DFT results

When C14H12Co3N2O12 [P-1] is calculated with r2SCAN+rVV10, the elastic tensor component C11 is 58.6 GPa, the elastic tensor component C12 is 22.5 GPa, the elastic tensor component C13 is 34.0 GPa, the elastic tensor component C22 is 61.7 GPa, the elastic tensor component C23 is 29.3 GPa and the elastic tensor component C33 is 146 GPa.
When Rb2Na3H5 [C2/m] is calculated with r2SCAN + SOC, the spin-splitting energy ΔE (VB) is 0.00 meV, the k-linear spin-splitting coefficient of the valence band is 0.00 eV Å, the spin-orbit-induced spin splitting in the conduction band is 0.00 meV and the k-linear conduction-band spin-splitting coefficient is 0.00 eV Å.
When Cs3Ca2H7 [I4/mmm] is calculated with r2SCAN shifted to the HSE06 gap, the threshold energy for direct absorption of 1 per micrometer is 4.10 eV, the calculated E_onset − E_g is 0.00 eV, the threshold energy for direct absorption of 10 per micrometer is 4.75 eV, the direct contribution to the absorption coefficient at 589 nm is 0.00 per μm and the theoretical maximum power conversion efficiency of a 0.5 μm thick solar cell from direct absorption is 0.0 %.
When C13H16F3NO [P-1] is calculated with r2SCAN+rVV10, the electric field gradient V_zz at O is -14.8 ×10²¹ V/m², the asymmetry parameter η of the O EFG tensor is 0.30, the absolute value of the nuclear quadrupole coupling constant of oxygen is 9.14 MHz, the highest O NQR frequency is 2.70 MHz, the electric field gradient V_zz at N is -7.53 ×10²¹ V/m² and the asymmetry parameter η of the N EFG tensor is 0.41.
When Ni6Ge2B [P-62m] is calculated with DFT-r2SCAN, the elastic tensor component C11 is 321 GPa, the elastic tensor component C12 is 157 GPa, the elastic tensor component C13 is 182 GPa, the elastic tensor component C33 is 224 GPa and the elastic tensor component C44 is 109 GPa.
We ran DFT-r2SCAN on HfRh5Ge [P4/mmm] and found that its worst-axis ρ_0λ is 10.1 ×10⁻¹⁶ Ω m².
When Sc13Os3Br16 [Pnnm] is calculated with r2SCAN+rVV10, the average Sc Bader charge is 1.59 e, the average Os Bader charge is -2.85 e and the average Br Bader charge is -0.76 e.
We ran DFT-r2SCAN on BaPtAl [Pnma] and found that its NN Pt–Al separation is 2.47 angstrom and its NN Ba–Pt separation is 3.35 angstrom.
When Ti4Ge2CN [P-3m1] is calculated with DFT-r2SCAN, the enthalpy of formation is -1.09 eV per atom.
We ran DFT-r2SCAN on Y2NiGe2 [C2/m] and found that its density of electronic states at ε_F is 0.49 per eV per atom.
We ran r2SCAN shifted to the HSE06 gap on Zn7P10 [Fdd2] and found that its calculated E_onset − E_g is 0.32 eV, its threshold energy for direct absorption of 10 per micrometer is 2.71 eV, its direct contribution to the absorption coefficient at 589 nm is 0.00 per μm and its theoretical maximum power conversion efficiency of a 0.5 μm thick solar cell from direct absorption is 12.8 %.
When Hf2RhPt [Pmc21] is calculated with DFT-r2SCAN, the electric field gradient V_zz at Rh is 5.36 ×10²¹ V/m² and the asymmetry parameter η of the Rh EFG tensor is 0.32.
When NbCo4Ga [F-43m] is calculated with r2SCAN + SOC, the orbital moment μ_L of Nb for spins parallel to the a axis is -0.015 μB and the orbital moment μ_L of Co for spins parallel to the a axis is 0.074 μB.
We ran DFT-r2SCAN on V2W3 [P-1] and found that its total DOS at the Fermi energy calculated with SOC is 0.57 per eV per atom and its atomization energy per atom with SOC is 6.49 eV per atom.
We ran r2SCAN+U on Mg2MnPuO6 [R3] and found that its energy above the hull (EAH) is 167 meV/atom and its volumetric mass density is 6.59 g/cm3.
When Cr3Ti(PO4)6 [P1] is calculated with r2SCAN+U, the electron effective mass m_n* (density of states) is 4.5 m_0, the electron effective density of states (Nc) at 300 K is 2.4e+20 per cm³, the splitting between the lowest CB and the next like-spin CB is 0.02 eV, the energy separation to the opposite-spin conduction band minimum is 1.82 eV, the hole effective mass is 9.8 m_0 and the hole DOS mass m_dh is 8.9 m_0.
When V4Cr [R-3m] is calculated with DFT-r2SCAN, the number of electrons in occupied 3d states per V atom is 4.0, the vanadium 3d band centre (filled states only, Fermi level at zero) is -1.52 eV, the number of electrons in occupied 3d states per Cr atom is 5.3 and the chromium 3d band centre (filled states only, Fermi level at zero) is -1.54 eV.
When CoPd5P [P4/mmm] is calculated with DFT-r2SCAN, the bulk modulus K is 179 GPa.
We ran r2SCAN+rVV10 on SrLa4Sb5 [Immm] and found that its wavelength at the reflectance minimum is 530 nm and its reflectance at the dip minimum is 29 %.
We ran DFT-r2SCAN on BaSrGaSi [Amm2] and found that its real part of the dielectric constant at a wavelength of 633 nm is 6.4 and its imaginary dielectric function ε_2(633 nm) is 15.
We ran r2SCAN+U on KGaUBr6 [P-31c] and found that its average K Bader charge is 0.87 e, its average Ga Bader charge is 0.70 e, its average U Bader charge is 2.26 e and its average Br Bader charge is -0.64 e.
We ran DFT-HSE06 on SrGdSi4N7 [P63mc] and found that its calculated bandgap is 3.99 eV.
We ran r2SCAN+U on SrZnNpO5 [C2/c] and found that its modulus of the Np atomic spin moment with SO coupling is 0.95 μB.
When NdAu2Ge2 [I4/mmm] is calculated with DFT-r2SCAN, the average Nd Bader charge is 1.63 e, the average Au Bader charge is -0.70 e and the average Ge Bader charge is -0.11 e.
We ran DFT-r2SCAN on the Mössbauer hyperfine parameters of 193Ir in La6Rh2IrN [R3] and found that its isomer shift at Ir nuclei with respect to a metallic Ir absorber is 3.58 mm/s.
When AgZn2 [Fd-3m] is calculated with DFT-r2SCAN, the reflectivity for light of wavelength 450 nm is 69 %, the reflectivity for light of wavelength 550 nm is 68 %, the reflectivity for light of wavelength 633 nm is 67 % and the reflectivity for light of wavelength 650 nm is 66 %.
We ran r2SCAN shifted to the HSE06 gap on Sr3H5At [Cmcm] and found that its refractive index n_a at 589 nm is 2.12, its real part of the refractive index for E ∥ b at 589 nm is 2.14 and its c-axis refractive index at 589 nm is 2.15.
When Pt2SnSe6 [C2/m] is calculated with r2SCAN+rVV10, the number of electrons in occupied 5d states per Pt atom is 8.4, the occupied Pt 5d band centre relative to the VBM is -4.13 eV, the number of electrons in occupied 5s states per Sn atom is 1.3, the occupied Sn 5s band centre relative to the VBM is -7.85 eV, the number of electrons in occupied 5p states per Sn atom is 2.1 and the number of electrons in occupied 4p states per Se atom is 4.3.
When TlBa2NpF8 [I-4m2] is calculated with DFT-r2SCAN, the m_e* (∥ ab) is 2.8 m_0 and the c-axis electron effective mass is 41 m_0.
We ran r2SCAN shifted to the HSE06 gap on CsLiN2H4S2O6 [P-1] and found that its refractive index at 589 nm at 46° to the c axis is 1.55, its refractive index for 589 nm light polarised at an angle of 25° to the a-axis is 1.57 and its refractive index at 589 nm in a direction 31° from the b axis is 1.57.
We ran r2SCAN+rVV10 on K2PdI2Br2 [Pmm2] and found that its absolute value of the nuclear quadrupole coupling constant of bromine is 230 MHz and its highest Br NQR frequency is 115 MHz.
We ran DFT-r2SCAN on Y4MgAuZn2 [R-3m] and found that its Y 4d partial density of states at the Fermi level per eV per Y atom is 0.95, its Au 5d partial density of states at the Fermi level per eV per Au atom is 0.095 and its Zn 3d partial density of states at the Fermi level per eV per Zn atom is 0.011.